Relaxed structures from a DFT study of these cases:
- an N dangling bond (backed by two Si and one Al) with added F near the interface of Si3N4 on the polar faces of Al0.25Ga0.75N
- an N dangling bond (backed by two Si and one Al) near the interface of Si3N4 on the polar faces of Al0.25Ga0.75N

They can include metastable forms and reference structures, such as a clean host or a free molecule. Learned potentials proposed many of the starting structures, and made any amorphous part.

A periodic cell (Al20FGa55H20N146Si50, charge -1, net moment 1 μB), relaxed in HSE06:
292
Lattice="11.4786 0 0 -0.4415 11.4701 0 -0.3003 -0.2072 23.7841" pbc="T T T"
H 7.31 10.325 0.018
N 10.204 1.197 0.477
N 0.043 6.626 0.534
N 9.177 4.404 0.679
N 6.998 1.98 0.798
N 3.834 2.713 0.828
N 0.755 3.52 0.836
N 6.095 5.025 0.757
N 2.13 8.898 0.84
N 10.571 9.678 0.823
N 4.311 11.075 0.773
N 3.106 5.806 0.95
N 8.313 7.37 0.917
N 5.251 8.04 0.907
N 1.642 0.415 0.954
N 7.48 10.421 1.006
Ga 8.751 2.497 1.244
Ga 10.148 7.855 1.334
Al 9.262 10.968 1.319
Ga 6.545 0.274 1.42
Ga 3.369 0.893 1.433
Al 0.413 1.678 1.357
Ga 5.691 3.192 1.39
Ga 10.956 4.87 1.394
Ga 7.838 5.572 1.439
Al 4.769 6.267 1.447
Ga 1.794 7.048 1.37
Al 0.846 10.189 1.419
Ga 2.584 4.097 1.453
Ga 6.995 8.63 1.536
Ga 3.908 9.327 1.492
N 8.806 2.522 3.247
N 9.243 10.941 3.231
N 0.37 1.762 3.27
N 5.671 3.33 3.348
N 10.975 4.852 3.306
N 10.113 7.844 3.292
N 0.872 10.079 3.323
N 6.54 0.21 3.366
N 3.503 0.961 3.378
N 2.585 4.063 3.399
N 7.835 5.552 3.363
N 4.835 6.332 3.366
N 1.743 7.115 3.365
N 6.96 8.615 3.441
N 3.908 9.324 3.414
Ga 1.697 0.45 3.916
Ga 10.11 1.247 3.94
Ga 7.01 2.024 3.918
Al 3.052 5.836 3.925
Ga 10.56 9.649 3.933
Ga 3.914 2.763 3.984
Ga 0.815 3.527 3.967
Ga 9.214 4.294 3.951
Al 6.097 5.063 3.976
Ga -0.022 6.613 3.996
Ga 8.341 7.347 3.979
Al 5.228 8.082 4.007
Al 2.148 8.856 3.993
Ga 7.469 10.435 3.961
Ga 4.356 11.149 4.028
N 1.706 0.467 5.884
N 10.113 1.237 5.887
N 7.007 1.98 5.881
N 3.91 2.765 5.92
N 0.791 3.555 5.919
N 9.268 4.313 5.897
N 6.118 5.058 5.86
N 3.014 5.855 5.851
N -0.016 6.569 5.943
N 8.349 7.371 5.912
N 5.209 8.137 5.879
N 2.175 8.858 5.886
N 10.554 9.656 5.878
N 7.447 10.458 5.903
N 4.387 11.141 5.973
Al 6.581 0.229 6.499
Ga 8.78 2.511 6.511
Ga 5.682 3.271 6.534
Ga 2.587 4.063 6.531
Al 10.999 4.813 6.529
Ga 7.887 5.57 6.502
Ga 4.788 6.34 6.53
Al 1.737 7.107 6.503
Ga 10.126 7.883 6.543
Ga 6.985 8.654 6.51
Al 3.907 9.368 6.508
Ga 9.232 10.924 6.542
Ga 3.464 0.98 6.552
Ga 0.401 1.747 6.558
Ga 0.849 10.15 6.555
N 6.602 0.244 8.378
N 8.783 2.52 8.446
N 11.011 4.805 8.42
N 7.842 5.568 8.433
N 1.743 7.113 8.388
N 6.953 8.642 8.449
N 3.931 9.339 8.379
N 3.438 1.019 8.504
N 0.436 1.715 8.521
N 5.646 3.303 8.488
N 2.634 4.019 8.49
N 4.842 6.349 8.487
N 10.117 7.922 8.481
N 0.865 10.197 8.517
N 9.245 10.926 8.485
Ga 9.216 4.326 9.033
Ga -0.02 6.62 9.04
Ga 8.32 7.378 9.03
Ga 4.373 11.148 8.967
Ga 10.107 1.246 9.111
Ga 7.004 2.018 9.085
Al 3.919 2.765 9.114
Ga 0.862 3.529 9.136
Al 6.117 5.057 9.057
Ga 3.037 5.833 9.102
Al 5.22 8.138 9.07
Ga 2.186 8.877 9.149
Ga 7.459 10.423 9.075
Al 1.732 0.458 9.159
Ga 10.584 9.705 9.21
N 4.402 11.097 10.836
N 6.127 5.038 10.94
N 8.34 7.398 10.936
N 7.071 2.015 11.044
N 3.927 2.745 11.036
N 9.208 4.327 10.953
N 2.987 5.842 11.044
N -0.006 6.651 10.958
N 5.186 8.174 10.957
N 7.486 10.418 11.025
N 1.706 0.454 11.081
N 10.095 1.306 11.05
N 0.839 3.51 11.129
N 2.188 8.815 11.095
N 10.573 9.76 11.221
Ga 6.529 0.182 11.548
Ga 10.979 4.877 11.533
Ga 4.79 6.348 11.544
Ga 3.553 0.871 11.56
Al 0.385 1.714 11.639
Al 8.808 2.589 11.576
Ga 7.863 5.634 11.58
Ga 10.102 7.91 11.616
Ga 6.971 8.627 11.58
Ga 5.704 3.261 11.661
Al 1.693 7.076 11.7
Ga 2.627 4.06 11.79
Al 3.888 9.431 11.794
Ga 9.158 11.034 11.771
Ga 0.966 10.093 11.93
F 3.094 10.784 12.819
H 0.268 1.518 13.216
N 6.142 -0.078 13.356
N 8.936 2.931 13.385
H 4.153 1.413 13.465
N 10.758 5.172 13.457
N 8.041 5.75 13.504
N 5.05 6.107 13.454
N 9.962 7.781 13.502
N 6.955 8.271 13.467
N 3.941 8.398 13.545
N 1.372 7.016 13.564
N 5.648 3.249 13.697
N 2.972 4.28 13.671
N 9.026 -0.011 13.812
H -0.052 4.51 13.875
Si 9.125 4.546 13.931
N 1.323 9.587 13.915
H 6.603 3.491 13.962
Si 8.366 7.395 14.015
Si -0.242 6.805 14.117
Si 5.449 7.658 14.072
Si 4.579 4.617 14.218
Si 5.46 1.255 14.308
H 0.447 2.633 14.305
Si 2.339 8.228 14.347
H 9.315 10.976 14.376
Si 6.939 11.173 14.474
Si 8.793 1.706 14.564
N 0.553 3.37 15.012
N 7.197 1.362 15.092
Si 2.175 3.89 15.129
Si 0.839 10.521 15.162
N 1.51 0.739 15.376
N 9.19 4.305 15.6
N 10.622 10.633 15.593
N 3.349 2.708 15.706
N 8.446 7.833 15.726
N 4.633 0.413 15.769
N 10.077 1.825 15.765
N 5.671 7.639 15.778
N 6.583 10.164 15.793
N -0.404 6.768 15.877
Si 10.603 3.441 16.019
N 4.693 4.808 15.951
Si -0.119 0.792 16.141
Si 3.016 1.132 16.132
N 2.77 8 16.063
H 9.036 5.099 16.204
N 1.94 5.226 16.273
Si 7.019 8.58 16.298
Si 4.521 3.305 16.827
Si 9.792 7.569 16.757
Si 4.351 7.912 16.767
N 1.249 10.004 16.813
Si 5.242 10.84 16.756
H 6.359 1.983 16.873
Si 0.48 5.733 17.01
Si 3.44 5.368 17.066
Si -0.399 10.199 17.202
N 4.224 9.55 17.401
N 11.05 4.195 17.468
Si 2.487 9.136 17.465
N 5.677 2.32 17.562
H 6.797 6.043 17.708
N 2.58 1.332 17.784
N 10.274 8.897 17.818
N -0.163 0.322 17.888
N 6.835 0.096 18.032
N 9.39 6.419 17.955
N 4.06 6.67 17.969
N 7.075 8.751 18.017
N 3.499 3.974 18.062
H 2.024 0.595 18.189
H 8.73 2.132 18.529
N 0.594 6.727 18.45
Si 7.919 5.984 18.658
Si 7.356 10.344 18.732
Si 2.662 2.706 18.789
Si 10.049 3.878 18.905
Si 5.904 1.257 18.992
N 9.624 2.2 19.005
N 8.343 4.42 19.202
Si 10.558 6.499 19.233
N 2.104 8.82 19.213
Si 10.345 0.678 19.293
N 8.962 10.66 19.377
Si 10.092 9.281 19.512
Si 6.49 8.111 19.574
Si 4.266 6.263 19.679
N 4.972 -0.075 19.817
N 1.284 3.012 19.82
Si 1.595 7.244 19.797
N 10.919 4.962 19.937
N 3.783 2.286 19.999
N 5.417 4.892 20.038
N 2.553 5.838 20.134
N 7.487 6.849 20.112
N 4.886 7.911 20.135
N 6.379 2.47 20.212
N 9.892 7.755 20.189
N 6.628 9.74 20.176
Si 7.094 4.036 20.292
N 2.13 0.299 20.371
Si 1.71 10.043 20.438
Si 1.115 4.639 20.464
N -0.037 9.874 20.46
Si 4.882 3.352 20.606
Si 3.763 0.72 20.657
Si 4.777 9.73 20.655
Si 1.123 1.586 20.906
N 10.982 0.924 21.011
H -0.389 10.696 20.964
Si 8.681 7.358 21.327
N 0.693 7.347 21.411
H 0.149 8.208 21.359
N 3.137 9.876 21.533
Si 7.256 10.078 21.769
N 8.372 0.263 22.033
N 7.345 4.302 22.032
N 0.765 4.815 22.181
N 9.537 6.015 22.221
N 8.193 8.729 22.182
N 4.063 0.93 22.336
N 4.508 3.631 22.267
N 5.529 10.139 22.261
H 7.568 0.809 22.357
Si 9.81 1.243 22.383
N 1.663 2.287 22.395
N 10.104 3.022 22.389
H 5.464 6.129 22.387
Si -0.173 6.225 22.494
Si 8.954 4.392 22.688
Si 5.762 4.738 22.784
Si 4.051 10.82 22.807
Si 3.418 2.404 22.89
Si 0.365 3.337 22.896
H 1.9 8.679 23.605
H 10.223 9.453 23.585
H 7.962 7.329 23.692
H 4.98 7.888 23.672

A periodic cell (Al20FGa55H20N146Si50, charge -1, net moment 1 μB), relaxed in HSE06:
292
Lattice="11.4786 0 0 -0.4415 11.4701 0 -0.3003 -0.2072 23.7841" pbc="T T T"
H 7.269 10.325 0.021
N 10.202 1.191 0.479
N 0.047 6.617 0.518
N 9.176 4.394 0.672
N 6.091 5.014 0.748
N 6.996 1.969 0.791
N 3.838 2.706 0.82
N 0.758 3.511 0.825
N 2.126 8.893 0.836
N 10.565 9.673 0.819
N 4.309 11.067 0.769
N 1.639 0.408 0.947
N 3.104 5.798 0.945
N 8.308 7.363 0.909
N 5.247 8.033 0.905
N 7.471 10.414 1.004
Ga 8.746 2.489 1.245
Ga 10.145 7.846 1.321
Al 9.252 10.959 1.316
Ga 6.539 0.268 1.427
Ga 3.365 0.886 1.43
Al 0.41 1.67 1.355
Ga 5.692 3.181 1.391
Ga 2.585 4.087 1.446
Ga 10.958 4.862 1.382
Ga 7.836 5.564 1.429
Al 4.766 6.259 1.443
Ga 1.792 7.042 1.363
Al 0.841 10.182 1.417
Ga 6.991 8.622 1.538
Ga 3.903 9.319 1.491
N 8.792 2.51 3.248
N 9.227 10.931 3.229
N 0.36 1.751 3.266
N 5.663 3.317 3.346
N 10.966 4.841 3.294
N 10.104 7.835 3.281
N 0.862 10.071 3.321
N 6.526 0.202 3.368
N 3.495 0.951 3.373
N 2.578 4.05 3.392
N 7.826 5.542 3.352
N 4.827 6.324 3.362
N 1.735 7.107 3.357
N 6.948 8.609 3.443
N 3.898 9.316 3.412
Ga 1.689 0.442 3.916
Ga 10.099 1.237 3.937
Ga 6.997 2.009 3.929
Ga 9.204 4.284 3.943
Al 3.043 5.825 3.915
Ga 10.547 9.641 3.926
Ga 3.904 2.75 3.986
Ga 0.806 3.518 3.959
Al 6.089 5.052 3.968
Ga -0.031 6.603 3.984
Ga 8.331 7.337 3.97
Al 5.216 8.074 4.01
Al 2.14 8.848 3.992
Ga 7.452 10.43 3.968
Ga 4.344 11.139 4.034
N 6.105 5.042 5.848
N 2.999 5.842 5.837
N 1.695 0.459 5.882
N 10.096 1.226 5.884
N 6.985 1.956 5.895
N 3.894 2.747 5.923
N 0.776 3.545 5.907
N 9.252 4.301 5.889
N -0.031 6.559 5.929
N 8.332 7.361 5.901
N 5.19 8.13 5.884
N 2.164 8.85 5.887
N 10.532 9.649 5.87
N 7.418 10.455 5.913
N 4.367 11.128 5.977
Al 6.543 0.211 6.537
Ga 8.761 2.498 6.507
Ga 5.667 3.259 6.533
Ga 2.57 4.052 6.523
Al 10.985 4.803 6.517
Ga 7.871 5.559 6.492
Ga 4.772 6.322 6.516
Al 1.723 7.094 6.49
Ga 10.111 7.872 6.529
Ga 6.972 8.645 6.507
Al 3.893 9.365 6.527
Ga 0.83 10.143 6.546
Ga 9.207 10.914 6.541
Ga 3.454 0.96 6.571
Ga 0.386 1.737 6.55
N 6.528 0.219 8.435
N 8.754 2.506 8.441
N 10.993 4.796 8.406
N 7.822 5.559 8.42
N 1.728 7.1 8.373
N 6.94 8.633 8.443
N 3.918 9.336 8.408
N 3.422 0.998 8.525
N 0.415 1.706 8.509
N 5.629 3.287 8.482
N 2.613 4.011 8.476
N 4.824 6.323 8.465
N 10.099 7.91 8.46
N 0.838 10.19 8.503
N 9.202 10.916 8.483
Ga 9.198 4.319 9.016
Al 6.1 5.041 9.049
Ga -0.036 6.612 9.025
Ga 8.307 7.366 9.016
Al 5.214 8.1 9.043
Ga 10.087 1.237 9.096
Ga 6.979 2 9.092
Al 3.896 2.757 9.106
Ga 0.844 3.52 9.128
Ga 3.022 5.823 9.1
Ga 2.154 8.864 9.128
Ga 7.417 10.415 9.097
Ga 4.306 11.127 9.101
Al 1.709 0.45 9.162
Ga 10.553 9.694 9.187
N 9.196 4.328 10.929
N 6.12 5.008 10.932
N -0.017 6.657 10.94
N 8.33 7.39 10.918
N 5.206 8.099 10.914
N 10.066 1.3 11.027
N 3.907 2.765 10.998
N 2.968 5.851 11.039
N 4.263 11.047 11.038
N 1.661 0.447 11.062
N 7.043 1.991 11.057
N 0.823 3.506 11.117
N 2.162 8.822 11.069
N 7.414 10.428 11.055
N 10.53 9.753 11.181
Ga 10.972 4.882 11.512
Ga 6.448 0.181 11.626
Al 0.352 1.711 11.63
Al 8.798 2.592 11.551
Ga 5.672 3.238 11.61
Ga 7.85 5.626 11.568
Ga 4.78 6.297 11.589
Ga 10.086 7.904 11.605
Ga 6.966 8.605 11.575
Ga 3.444 0.956 11.719
Al 1.677 7.089 11.698
Al 3.909 9.251 11.713
Ga 9.128 11.031 11.744
Ga 2.617 4.066 11.776
Ga 0.906 10.108 11.88
H 0.224 1.517 13.204
H 3.552 1.13 13.271
N 9.016 2.963 13.346
N 10.794 5.23 13.426
N 6.172 0.16 13.484
N 8.068 5.758 13.475
N 5.098 6.082 13.464
N 9.95 7.82 13.495
N 6.945 8.294 13.457
N 3.962 8.573 13.484
N 2.995 4.283 13.647
N 1.372 7.144 13.554
N 9.087 0.01 13.777
N 5.661 3.184 13.753
N 1.366 9.78 13.78
H 6.613 3.542 13.902
H -0.014 4.568 13.852
Si 9.177 4.587 13.902
Si 8.351 7.405 13.996
Si 5.383 7.682 14.011
Si -0.228 6.867 14.102
Si 4.589 4.667 14.206
H 0.46 2.656 14.304
Si 2.4 8.387 14.251
H 9.375 10.974 14.342
Si 5.87 1.504 14.522
Si 8.966 1.744 14.519
Si 7.037 11.226 14.513
N 0.555 3.448 14.949
Si 2.184 3.905 15.091
Si 0.854 10.636 15.114
N 7.453 1.442 15.201
F 2.872 11.114 15.297
N 1.335 0.869 15.415
N 9.233 4.347 15.57
N 10.586 10.636 15.567
N 3.325 2.67 15.658
N 5.66 7.692 15.736
N 8.443 7.805 15.719
N 10.109 1.884 15.793
N 6.689 10.206 15.82
N 4.707 4.768 15.947
N -0.39 6.786 15.864
N 5.043 0.799 15.987
Si 10.646 3.492 15.999
N 2.786 8.091 16.01
Si 2.923 1.097 16.055
Si -0.186 0.785 16.185
H 9.058 5.137 16.172
N 1.971 5.249 16.245
Si 7.03 8.575 16.278
Si 9.794 7.558 16.745
Si 4.351 7.975 16.725
Si 4.48 3.264 16.787
N 1.195 10.011 16.768
Si 5.412 10.895 16.835
H 6.543 2.189 17.034
Si 3.467 5.368 17.049
Si 0.512 5.76 16.985
Si -0.434 10.171 17.156
N 4.257 9.648 17.344
Si 2.493 9.212 17.399
N 11.088 4.21 17.46
N 5.68 2.306 17.574
H 6.814 6.039 17.692
N 2.635 1.276 17.754
N 10.25 8.884 17.814
N -0.199 0.282 17.899
N 9.408 6.403 17.945
N 4.073 6.694 17.929
N 3.488 3.948 18.029
N 7.074 8.757 18.01
N 6.934 0.125 18.111
H 2.083 0.541 18.17
N 0.607 6.739 18.434
H 8.797 2.11 18.473
Si 7.938 5.973 18.641
Si 2.676 2.664 18.761
Si 7.409 10.321 18.777
Si 10.075 3.871 18.892
N 9.654 2.192 19.014
Si 5.929 1.231 19.056
N 8.359 4.407 19.187
Si 10.578 6.49 19.221
N 2.133 8.841 19.171
Si 10.358 0.659 19.313
N 8.99 10.632 19.432
Si 10.123 9.263 19.512
Si 4.274 6.268 19.642
Si 6.502 8.094 19.562
N 5.002 -0.095 19.831
N 1.317 2.993 19.811
Si 1.618 7.256 19.761
N 10.945 4.953 19.924
N 3.829 2.257 19.955
N 5.426 4.889 20.006
N 2.57 5.838 20.097
N 7.502 6.833 20.099
N 4.895 7.902 20.12
N 6.402 2.478 20.209
N 9.91 7.737 20.186
N 6.648 9.709 20.193
Si 7.11 4.047 20.285
N 2.149 0.293 20.355
Si 1.141 4.631 20.444
Si 1.733 10.034 20.416
N -0.008 9.854 20.461
Si 4.889 3.355 20.584
Si 3.78 0.705 20.653
Si 4.795 9.703 20.666
Si 1.138 1.574 20.901
N 11.001 0.909 21.022
H -0.365 10.668 20.973
Si 8.698 7.338 21.32
N 0.72 7.337 21.392
H 0.181 8.201 21.352
N 3.153 9.868 21.524
Si 7.277 10.051 21.783
N 8.385 0.24 22.043
N 7.351 4.305 22.025
N 4.509 3.624 22.245
N 0.788 4.802 22.164
N 9.555 5.995 22.207
N 8.207 8.697 22.192
N 4.077 0.922 22.329
N 5.541 10.119 22.27
H 7.587 0.773 22.405
Si 9.821 1.231 22.388
N 1.678 2.276 22.387
N 10.113 3.011 22.383
H 5.464 6.118 22.373
Si -0.153 6.214 22.473
Si 8.963 4.38 22.682
Si 5.763 4.73 22.777
Si 4.061 10.81 22.805
Si 3.427 2.395 22.884
Si 0.377 3.329 22.884
H 1.895 8.675 23.6
H 10.217 9.448 23.581
H 7.955 7.334 23.685
H 4.977 7.882 23.67

A periodic cell (Al20FGa55H20N146Si50, charge -2), relaxed in HSE06:
292
Lattice="11.4786 0 0 -0.4415 11.4701 0 -0.3003 -0.2072 23.7841" pbc="T T T"
H 7.315 10.327 0.013
N 10.203 1.196 0.476
N 0.042 6.625 0.532
N 9.176 4.403 0.677
N 6.998 1.979 0.796
N 3.833 2.712 0.824
N 0.753 3.519 0.833
N 6.095 5.024 0.753
N 2.129 8.897 0.837
N 10.57 9.678 0.82
N 4.312 11.072 0.769
N 3.106 5.806 0.944
N 8.313 7.37 0.913
N 5.251 8.039 0.903
N 1.642 0.414 0.952
N 7.481 10.421 1.002
Ga 8.751 2.497 1.242
Ga 10.148 7.854 1.333
Al 9.261 10.968 1.317
Ga 6.544 0.272 1.416
Ga 3.37 0.892 1.43
Al 0.412 1.677 1.355
Ga 5.69 3.191 1.387
Ga 2.584 4.096 1.449
Ga 10.956 4.87 1.391
Ga 7.837 5.572 1.436
Al 4.769 6.265 1.443
Ga 1.793 7.047 1.367
Al 0.846 10.188 1.418
Ga 6.995 8.63 1.532
Ga 3.907 9.326 1.489
N 8.805 2.522 3.244
N 9.243 10.941 3.228
N 0.37 1.762 3.268
N 5.671 3.33 3.343
N 10.975 4.853 3.303
N 10.113 7.844 3.289
N 0.873 10.078 3.321
N 6.54 0.209 3.361
N 3.504 0.961 3.373
N 2.585 4.063 3.395
N 7.834 5.552 3.359
N 4.834 6.332 3.361
N 1.743 7.115 3.36
N 6.959 8.616 3.436
N 3.908 9.324 3.41
Ga 1.698 0.45 3.917
Ga 10.11 1.248 3.939
Ga 7.009 2.023 3.918
Al 3.052 5.836 3.927
Ga 10.56 9.65 3.934
Ga 3.914 2.763 3.983
Ga 0.815 3.528 3.967
Ga 9.213 4.294 3.951
Al 6.097 5.063 3.974
Ga -0.021 6.613 3.997
Ga 8.34 7.347 3.979
Al 5.228 8.082 4.007
Al 2.149 8.856 3.994
Ga 7.468 10.435 3.962
Ga 4.356 11.148 4.029
N 3.014 5.856 5.848
N 1.707 0.468 5.881
N 10.112 1.238 5.883
N 7.006 1.979 5.878
N 3.909 2.766 5.916
N 0.792 3.558 5.915
N 9.269 4.315 5.894
N 6.119 5.058 5.855
N -0.015 6.572 5.94
N 8.349 7.372 5.909
N 5.209 8.138 5.875
N 2.177 8.859 5.884
N 10.553 9.658 5.876
N 7.446 10.459 5.901
N 4.388 11.141 5.97
Al 6.58 0.229 6.505
Ga 8.78 2.512 6.513
Ga 5.682 3.273 6.536
Ga 2.588 4.065 6.536
Al 11 4.816 6.532
Ga 7.887 5.571 6.506
Ga 4.789 6.342 6.535
Al 1.739 7.109 6.51
Ga 10.125 7.885 6.549
Ga 6.984 8.654 6.517
Al 3.908 9.368 6.515
Ga 9.231 10.925 6.546
Ga 3.466 0.98 6.557
Ga 0.4 1.749 6.558
Ga 0.85 10.15 6.559
N 6.599 0.245 8.38
N 8.784 2.523 8.442
N 11.012 4.81 8.418
N 7.843 5.57 8.431
N 1.748 7.117 8.39
N 6.952 8.642 8.448
N 3.934 9.338 8.38
N 3.44 1.02 8.502
N 0.433 1.72 8.513
N 5.646 3.303 8.482
N 2.636 4.023 8.489
N 4.843 6.348 8.482
N 10.117 7.925 8.48
N 0.865 10.199 8.514
N 9.243 10.927 8.483
Ga 9.218 4.329 9.04
Ga -0.016 6.626 9.049
Ga 8.32 7.38 9.04
Ga 4.372 11.143 8.987
Ga 10.106 1.248 9.114
Ga 7.005 2.02 9.09
Al 3.921 2.767 9.119
Ga 0.863 3.533 9.142
Al 6.117 5.058 9.066
Ga 3.043 5.837 9.118
Al 5.219 8.133 9.091
Ga 7.457 10.421 9.086
Al 1.729 0.463 9.158
Ga 2.191 8.883 9.167
Ga 10.584 9.709 9.22
N 6.13 5.028 10.936
N 8.342 7.399 10.939
N 4.398 11.095 10.853
N 10.093 1.308 11.048
N 7.076 2.018 11.041
N 3.93 2.75 11.032
N 9.214 4.33 10.954
N 2.987 5.844 11.05
N 0 6.66 10.961
N 5.186 8.162 10.963
N 7.483 10.417 11.028
N 1.694 0.468 11.062
N 0.839 3.515 11.126
N 2.189 8.83 11.1
N 10.571 9.766 11.22
Ga 10.985 4.887 11.538
Ga 6.527 0.186 11.55
Ga 3.544 0.882 11.564
Al 0.383 1.719 11.635
Al 8.812 2.593 11.581
Ga 7.856 5.634 11.591
Ga 4.79 6.339 11.607
Ga 10.103 7.915 11.625
Ga 6.961 8.621 11.599
Ga 5.707 3.261 11.671
Al 1.707 7.089 11.716
Ga 2.632 4.065 11.802
Ga 9.153 11.036 11.779
Al 3.89 9.43 11.867
Ga 0.971 10.106 11.941
F 3.022 10.867 12.814
H 0.273 1.516 13.212
N 6.146 -0.03 13.356
N 8.955 2.928 13.389
H 4.13 1.427 13.481
N 10.782 5.178 13.46
N 8.079 5.747 13.496
N 5.109 6.047 13.466
N 9.962 7.792 13.508
N 6.941 8.263 13.474
N 3.947 8.487 13.548
N 1.383 7.034 13.569
N 5.655 3.2 13.717
N 2.988 4.242 13.672
N 9.023 -0.009 13.81
H -0.019 4.525 13.875
Si 9.15 4.548 13.928
N 1.3 9.594 13.903
H 6.609 3.457 13.973
Si 8.355 7.393 14.008
Si 5.379 7.633 14.036
Si -0.227 6.826 14.115
Si 4.607 4.63 14.207
Si 5.454 1.294 14.3
H 0.453 2.631 14.308
Si 2.399 8.267 14.308
H 9.307 10.973 14.376
Si 6.93 11.189 14.478
Si 8.798 1.708 14.573
N 0.562 3.366 15.016
N 7.214 1.366 15.121
Si 2.189 3.881 15.125
Si 0.83 10.517 15.155
N 1.507 0.735 15.385
N 9.204 4.306 15.598
N 10.614 10.636 15.598
N 3.345 2.7 15.726
N 8.44 7.825 15.725
N 4.635 0.421 15.772
N 10.084 1.826 15.775
N 5.655 7.628 15.765
N 6.577 10.163 15.788
N -0.404 6.77 15.88
Si 10.614 3.441 16.018
N 4.697 4.793 15.957
Si -0.115 0.791 16.145
Si 3.018 1.123 16.136
N 2.763 7.997 16.062
H 9.052 5.104 16.195
N 1.944 5.217 16.274
Si 6.998 8.567 16.271
Si 9.785 7.566 16.749
Si 5.234 10.834 16.742
Si 4.522 3.3 16.832
Si 4.346 7.912 16.752
N 1.242 10.002 16.811
H 6.357 1.977 16.871
Si 0.488 5.736 17.002
Si 3.447 5.364 17.059
Si -0.402 10.194 17.199
Si 2.485 9.127 17.447
N 4.221 9.551 17.404
N 11.054 4.195 17.471
N 5.683 2.318 17.569
H 6.791 6.035 17.705
N 2.583 1.322 17.794
N 10.271 8.892 17.818
N -0.163 0.316 17.895
N 6.838 0.09 18.03
N 9.387 6.416 17.953
N 4.058 6.668 17.968
N 7.067 8.743 18.004
N 3.501 3.974 18.073
H 2.023 0.588 18.197
H 8.744 2.126 18.497
N 0.593 6.722 18.452
Si 7.916 5.98 18.651
Si 7.353 10.333 18.719
Si 2.659 2.705 18.787
Si 10.049 3.875 18.901
Si 5.914 1.249 18.986
N 9.621 2.196 19.006
N 8.341 4.416 19.201
Si 10.555 6.496 19.227
N 2.101 8.818 19.21
Si 10.341 0.672 19.29
N 8.958 10.653 19.379
Si 10.09 9.277 19.508
Si 6.484 8.106 19.558
Si 4.261 6.26 19.67
N 4.973 -0.074 19.82
N 1.275 3.009 19.818
Si 1.594 7.243 19.792
N 10.913 4.961 19.939
N 3.764 2.291 20.016
N 5.417 4.891 20.043
N 2.55 5.836 20.137
N 7.484 6.847 20.106
N 4.883 7.907 20.135
N 6.373 2.466 20.214
N 9.892 7.751 20.188
N 6.626 9.733 20.169
Si 7.089 4.033 20.286
N 2.128 0.293 20.376
Si 1.708 10.037 20.433
Si 1.111 4.638 20.459
N -0.04 9.869 20.462
Si 4.877 3.35 20.604
Si 4.776 9.726 20.647
Si 3.761 0.72 20.655
Si 1.121 1.584 20.902
N 10.979 0.921 21.012
H -0.391 10.691 20.964
Si 8.677 7.355 21.319
N 0.691 7.347 21.414
H 0.147 8.207 21.36
N 3.136 9.871 21.532
Si 7.254 10.072 21.759
N 8.371 0.257 22.033
N 7.344 4.298 22.03
N 0.762 4.813 22.18
N 9.534 6.013 22.221
N 8.19 8.724 22.181
N 4.061 0.926 22.336
N 4.508 3.629 22.269
N 5.529 10.136 22.257
H 7.566 0.802 22.356
Si 9.809 1.24 22.377
N 1.66 2.284 22.394
N 10.101 3.019 22.389
H 5.468 6.129 22.387
Si -0.176 6.224 22.489
Si 8.952 4.39 22.684
Si 5.762 4.737 22.778
Si 4.051 10.815 22.8
Si 3.417 2.402 22.885
Si 0.363 3.336 22.892
H 1.898 8.679 23.601
H 10.222 9.451 23.583
H 7.964 7.331 23.688
H 4.98 7.888 23.668
